MoS$_2$Se$_2$Sn (C2/m) | mBEEF | electronic DOS in a window of about ±0.2 eV centered on the Fermi energy 0.539 states/eV per atom
As$_2$PbSn (R3m), constrained to the SnSbAs$_2$ lattice | DFT-LDA | electronic DOS in a window of about ±0.2 eV centered on the Fermi energy 0.440 states/eV per atom | average Fermi velocity 8.035 10⁵ m/s
Nb2MoCu (P4/mmm) | DFT-LDA | electronic DOS in a window of about ±0.2 eV centered on the Fermi energy 0.783 states/eV per atom | average Fermi velocity 3.524 10⁵ m/s
Co$_5$CuNi$_2$ (Cmmm), constrained to the Pt$_2$Co$_5$Cu lattice | DFT-LDA | electronic DOS in a window of about ±0.2 eV centered on the Fermi energy 1.234 states/eV per atom | spin polarization near the Fermi level -72.32 % | largest local magnetic moment (spin contribution) 1.712 Bohr magnetons | magnetocrystalline anisotropy energy (MAE, easy axis positive) 0.037 meV/atom | K$_{MCA}$ (> 0 for an easy axis) 0.518 MJ/m³ | orbital contribution to the magnetic moment of the most magnetic element 0.097 Bohr magnetons
YSc2GaC (P4/mmm), on the lattice of YSc2AlC | HSE06 hybrid DFT | electronic DOS in a window of about ±0.2 eV centered on the Fermi energy 0.092 states/eV per atom | Hill-averaged shear modulus G$_H$ 83.09 GPa | Hill Young's modulus E$_H$ 191.8 GPa | C$_{11}$ 211.1 GPa | C$_{12}$ 44.02 GPa | C$_{13}$ 26.05 GPa
NbNi$_2$TiZn$_2$ (P$\bar{3}$m1) | DFT-LDA | electronic DOS in a window of about ±0.2 eV centered on the Fermi energy 0.479 states/eV per atom
CHf$_6$N$_2$ (P$\bar{3}$1m), -1.5% isotropic strain within the (10$\bar{1}$0) plane | r2SCAN+SOC | electronic DOS in a window of about ±0.2 eV centered on the Fermi energy 0.779 states/eV per atom | total energy per atom referenced to zero strain 9.241 meV/atom | average in-plane stress (tensile positive) -6.450 GPa
Co$_3$CuNi$_4$ (Cm), -1.5% isotropic strain within the (001) plane | r2SCAN meta-GGA | electronic DOS in a window of about ±0.2 eV centered on the Fermi energy 0.884 states/eV per atom | spin polarization near the Fermi level -69.24 % | largest local magnetic moment (spin contribution) 1.990 Bohr magnetons | total energy per atom referenced to zero strain 6.839 meV/atom | average in-plane stress (tensile positive) -7.060 GPa
Au5Ag4Bi (P3m1) | HISS | electronic DOS in a window of about ±0.2 eV centered on the Fermi energy 0.221 states/eV per atom
CoGeNi$_3$Si (P$\bar{6}$m2) | MGGAC | electronic DOS in a window of about ±0.2 eV centered on the Fermi energy 0.624 states/eV per atom
Co$_4$Ga$_3$Sn (P4/mmm), -1.5% uniaxial deformation along [100] | DFT (PBEsol) | electronic DOS in a window of about ±0.2 eV centered on the Fermi energy 0.614 states/eV per atom | total energy per atom referenced to zero strain 1.747 meV/atom | uniaxial stress σ (positive in tension) -2.970 GPa
NiPd$_5$Si$_3$ (I$\bar{4}$m2) | r2SCAN+rVV10 | electronic DOS in a window of about ±0.2 eV centered on the Fermi energy 0.472 states/eV per atom